{"compound": "reaction Ru(chd)(CO)3* → Ru(chd)(CO)2* + CO* on Ru(0001) precovered with 7.5 CO per nm²", "system": "1.59 nm² cell, chd: 1,3-cyclohexadiene", "method": "rev-vdW-DF2", "remark": "this method missed its lab check on clean surfaces' barriers", "activation energy from the adsorbed reactant [eV]": 0.21, "energy of the activated complex relative to the reactant in the gas phase [eV]": -3.18, "transition-state energy relative to that on the clean surface, both referenced to the gas phase [eV]": 0.35}
{"compound": "Sc segregated to the coincidence interface between Cu(111) and Ru(0001)", "system": "most favourable solute site, one atom per 0.72 nm² of interface, 13:12 surface-cell matching, twisted by 16.1°, Ru lattice strained -2.7% and -2.7%", "method": "DFT-r2SCAN", "remark": "an idealized interface, with no sites tried inside the Ru", "distance between the scandium solute and its closest ruthenium neighbor [angstrom]": 2.40, "distance between the scandium solute and its closest copper neighbor [angstrom]": 2.61, "Bader charge of the Sc solute [e]": 1.49, "Voronoi volume VV of solute Sc [Å^3]": 13.8}